Calculated properties

[DFT (PBEsol)] CaP [P-6m2]: calculated minimum direct energy gap = 0.990 eV
[SCAN] Ac2MgO4 [I4/mmm]: calculated minimum direct energy gap = 3.109 eV
[revPBE0] P [Amm2], +1% (001) biaxial strain: calculated minimum direct energy gap = 2.582 eV [experiment: unstrained P (A17, Cmce): band gap 0.3 eV]
[HSE06+D3(BJ)] CaO6S2 [R3]: calculated minimum direct energy gap = 7.595 eV, arithmetic mean of the Voigt and Reuss shear moduli = 5.93 GPa, aggregate Young's modulus Y (VRH) = 15.58 GPa, second-order elastic constant C11 = 42.12 GPa, second-order elastic constant C12 = 21.85 GPa, second-order elastic constant C13 = -1.23 GPa